Simulation summary

At the r2SCAN+rVV10 level, monoclinic CuO shows an E_coh of 4.28 eV atom⁻¹. In the lab, it shows a cohesive energy of 3.86 eV per atom (298.15 K, atomisation enthalpy at 298 K).